Simulation summary

r2SCAN predicts that an O atom (bonded to 1 Ga and 3 Zn; 2.98 Å from the defect) at an O vacancy (charge 0; the missing O was bonded to 1 In, 1 Ga and 1 Zn; nearest metals In at 1.5 Å, Zn at 1.7 Å, Ga at 2.7 Å, Zn at 2.9 Å and Zn at 3.5 Å) in underdense amorphous InGaZnO4 of density 4.75 g/cm³ (remark: such values missed their lab check; a learned potential made the glass; includes a lasting rearrangement of the glass) has a quadrupole coupling C_Q of ¹⁷O of 2.46 MHz and a field-gradient asymmetry η of 0.52.